First-principles data

Compound  Symmetry  System  Theory  Remark  Result  expt.
cubic TaAu₃Se₄  P4̄3m  -  MVS  -  effective mass of electrons 0.35 m_e  -
ThNBr  P4/nmm  -  M05  -  calculated minimum direct energy gap 5.170 eV  -
Ta3Mo  P4/nmm  -  EAM (force field)  -  atomic volume 17.3 Å3/atom  -
NiAs-type ScTe  P6₃/mmc  uniaxial strain ∥ [112̄0]: +3%  PET-MAD-S 1.6 (machine-learned potential)  without LO-TO splitting  highest optical phonon frequency at Γ 206 cm-1  -
Mg4In3Ga  P4/mmm  -  PBEsol  -  near-Fermi-level density of states (DOS, window half-width ≈ 0.2 eV) 0.368 states/eV per atom  -
MgZnI2  P63/mmc  -  PBEsol  -  effective mass of electrons 0.46 m_e  -
triclinic HgAgNaGeSSe₃  P1  +2% biaxial strain parallel to (010), zero out-of-plane strain  r2SCAN  -  lowest optical phonon frequency at Γ (imaginary shown as negative) 24.52 cm-1  -
orthorhombic Lu₂KF₇  Cmmm  -  r2SCAN  doubtful  harmonic mean of the directional hole effective masses 4.432 m_e  -
orthorhombic SbNbO₄  Cmc2₁  +1.6% isotropic strain within the (001) plane  HSE06  -  calculated minimum direct energy gap 3.610 eV; energy relative to the unstrained structure 4.928 meV atom⁻¹; mean in-plane stress (negative in compression) 3.457 GPa  unstrained SbNbO4 (Pna21): band gap = 3.1 eV (powder)
LaPbSbO6  P312  -  PBEsol  -  bulk modulus B 125 GPa  -
ZrNb2ReS8  P3m1  +1.6% biaxial strain in the (0001) plane, other dimensions held  HISS  -  calculated bandgap 0.00 eV  -
trigonal MoRu₂TiN₄  P3m1  -  PBEsol  without LO-TO splitting  highest optical phonon frequency at Γ 631 cm-1  -